Task: estimate the DFT-PBE result for Ga₂AlAs₃ in Imm2.
Answer: first-shell Ga bond distance (max.) 2.491 Å

Q: What does DFT-PBEsol give for In₂AlGaN₄ in Cm (biaxially strained by -0.5% in the (100) plane)?
A: The first-shell Ga bond distance (max.) is 2.011 Å and the strain component in the direction normal to (100) is 0.333 %.

Task: estimate the DFT-PBEsol result for YScGaN₃ in Cm (biaxially strained by -2% in the (001) plane).
Answer: first-shell Ga bond distance (max.) 2.325 Å and strain component in the direction normal to (001) 1.175 %

Q: What does DFT-PBEsol give for Sr₂Ga₃Al₅ in P2 (-3.6% uniaxial strain parallel to [001])?
A: The first-shell Ga bond distance (max.) is 2.673 Å and the average transverse strain is 1.021 %.

Task: estimate the DFT-PBE result for Ga₄NAs₃ in Cmmm (P = 12 GPa).
Answer: first-shell Ga bond distance (max.) 2.724 Å and volumetric change -11.64 %

Q: What does DFT-PBEsol give for Ga₂AlP₂Sb in Imm2?
A: The first-shell Ga bond distance (max.) is 2.579 Å.

Task: estimate the DFT-PBE result for Ga₆PAs₅ in Cm (biaxially strained by -1.5% in the (001) plane).
Answer: first-shell Ga bond distance (max.) 2.488 Å and strain component in the direction normal to (001) 0.641 %

Q: What does DFT-PBE give for InGa₃Al₂N₆ in Cm (biaxially strained by -2% in the (001) plane)?
A: The first-shell Ga bond distance (max.) is 2.008 Å and the strain component in the direction normal to (001) is 1.489 %.

Task: estimate the r2SCAN+D3(BJ) result for CdGa₂As₂ in Cmmm (P = 6 GPa).
Answer: first-shell Ga bond distance (max.) 2.744 Å and volumetric change -7.323 %

Q: What does DFT-PBE give for GaSn in Imm2 (biaxially strained by -1% in the (001) plane)?
A: The first-shell Ga bond distance (max.) is 3.227 Å and the strain component in the direction normal to (001) is 0.709 %.

Task: estimate the DFT-PBE result for YGaAlN₃ in Cm (+3% uniaxial strain parallel to [100]).
Answer: first-shell Ga bond distance (max.) 2.005 Å and average transverse strain -1.012 %

Q: What does DFT-PBE give for GaAl2N3 in Immm (-2% biaxial strain in the (001) plane)?
A: The first-shell Ga bond distance (max.) is 2.100 Å and the strain component in the direction normal to (001) is 0.741 %.

Task: estimate the DFT-PBEsol result for Ga8PAs6Sb in Pmm2 (-1% biaxial strain in the (001) plane).
Answer: first-shell Ga bond distance (max.) 2.580 Å and strain component in the direction normal to (001) 0.900 %

Q: What does DFT-r2SCAN give for In₃GaSe₄ in Cmmm (-1.5% uniaxial strain parallel to [001])?
A: The first-shell Ga bond distance (max.) is 2.974 Å and the average transverse strain is 0.525 %.

Task: estimate the DFT-PBEsol result for Ga₂Al₂GeO₈ in C2/m (-1% uniaxial strain parallel to [001]).
Answer: first-shell Ga bond distance (max.) 1.876 Å and average transverse strain 0.366 %

Q: What does DFT-PBE give for Ga₂PAs in Pmc2₁ (+2.4% uniaxial strain parallel to [010])?
A: The first-shell Ga bond distance (max.) is 2.512 Å and the average transverse strain is -0.471 %.

Q: What does DFT-PBE give for InGaN₂ in Pmn2₁ (+1% uniaxial strain parallel to [010])?
A: The first-shell Ga bond distance (max.) is 2.025 Å and the average transverse strain is -0.288 %.

Q: What does DFT-PBEsol give for Ga₃AlN₂As₂ in Cmm2 (biaxially strained by +1% in the (001) plane)?
A: The first-shell Ga bond distance (max.) is 2.078 Å and the strain component in the direction normal to (001) is -1.219 %.

Task: estimate the DFT-PBEsol result for GaAlO₃ in Cm (biaxially strained by +1% in the (100) plane).
Answer: first-shell Ga bond distance (max.) 2.062 Å and strain component in the direction normal to (100) -1.173 %

Q: What does DFT-PBEsol give for Ga₃AlO₆ in Cm (biaxially strained by -1.6% in the (001) plane)?
A: The first-shell Ga bond distance (max.) is 2.068 Å and the strain component in the direction normal to (001) is 1.065 %.

Task: estimate the DFT-PBEsol result for In4Ga2P3Sb3 in Cm (+0.8% biaxial strain in the (001) plane).
Answer: first-shell Ga bond distance (max.) 2.677 Å and strain component in the direction normal to (001) -0.692 %

Task: estimate the DFT-PBE result for InGa₂P₃ in Cmc2₁ (+2% uniaxial strain parallel to [100]).
Answer: first-shell Ga bond distance (max.) 2.429 Å and average transverse strain -0.456 %

Task: estimate the DFT-PBEsol result for Ga2AlPAs2 in Cm (+2% biaxial strain in the (001) plane).
Answer: first-shell Ga bond distance (max.) 2.485 Å and strain component in the direction normal to (001) -1.503 %

Q: What does DFT-PBEsol give for InGaO3 in Cm (-2% uniaxial strain along [010])?
A: The first-shell Ga bond distance (max.) is 2.110 Å and the average transverse strain is 0.530 %.